First-principles data

tetragonal O4SZn5 (I-4) | r²SCAN | net moment 0.00 μB/atom
rhombohedral KSbTe2 (R-3m) | r²SCAN | net moment 0.00 μB/atom
tetragonal As2Cd4Cs5I3Te2 (P4/mmm) | r²SCAN+rVV10 | energy of formation -1.08 eV/atom
Sr3Al2P4 (C2/c) | r²SCAN | volume 24.9 Å³/atom
Pb11In6SnTe12I6 (Cm), (010) surface | r²SCAN+rVV10 | surface energy 0.47 J/m2
orthorhombic S5TeW3 (Cmc21) | an optimally tuned hybrid with spin-orbit coupling | theoretical band gap 1.29 eV
orthorhombic HoInO3 (Pnma) | r²SCAN | energy of formation -2.84 eV/atom
monoclinic Cl3Ga7H3P7 (Cm) | r²SCAN+rVV10 | theoretical band gap 2.27 eV
monoclinic Al2Te3 (Cc) | HSE06 | theoretical least direct gap 2.31 eV | density 4.47 g/cm³ | energy above competing phases 19 meV/atom; vs experiment: Al2Te3 (disordered-vacancy wurtzite type, P63mc): density = 4.54 g/cm³; Al2Te3 (hexagonal, P63mc): band gap = 2.2 eV
Tl3In(PO4)4 (P2/m) | HSE06 | theoretical band gap with spin-orbit coupling 2.90 eV
chalcopyrite BeN2Si | DD-r²SCANH | excess of the least direct gap over the band gap by DD-r2SCANH 0.00 eV
monoclinic Al5K3Te8 (C2) | r²SCAN+rVV10 | bulk modulus 21 GPa
anti-Ruddlesden-Popper Ba4Sb2O (I4/mmm) | r²SCAN | density 5.26 g/cm³ | energy above competing phases -37 meV/atom | cohesive energy 4.08 eV/atom
monoclinic BO48W12Y11 (Cm) | r²SCAN+U | density 7.17 g/cm³ | energy above competing phases 78 meV/atom
AlB2-type B2Lu, (11-21) slab | r²SCAN | surface energy 2.51 J/m2
orthorhombic AgCsSe4Sm2 (Cmcm) | r²SCAN | bulk modulus 44 GPa
rhombohedral Be7CuZn4 (R-3m) | r²SCAN | theoretical band gap 0.00 eV
orthorhombic CsHSe (Pnna) | HSE06 | theoretical least direct gap 3.88 eV | theoretical band gap with spin-orbit coupling 3.86 eV | density 3.98 g/cm³ | energy above competing phases -75 meV/atom
orthorhombic GeRhZr (Pnma) | r²SCAN | bulk modulus 178 GPa
trigonal HfN2Sc (P-3m1) | r²SCAN | volume 11.9 Å³/atom
tetragonal GeLaRh (P4/nmm) | r²SCAN | net moment 0.00 μB/atom
Sr2Th3Ge3C (P63/mcm) | r²SCAN | volume 26.1 Å³/atom
monoclinic Ba7Cu4Ir4O24Pb (P2) | r²SCAN+U | bulk modulus 121 GPa
hexagonal Ge2Rh3Zr (P63/mmc) | r²SCAN | spin polarisation of the current, negative for the minority spin 0.00 % | lowest plasma frequency of any direction 2.15 eV | highest plasma frequency of any direction 4.29 eV | resistivity times mean free path 19.9 10⁻¹⁶ Ω m² | resistivity times mean free path, along the best axis 15.3 10⁻¹⁶ Ω m² | resistivity times mean free path, along the worst axis 50.0 10⁻¹⁶ Ω m²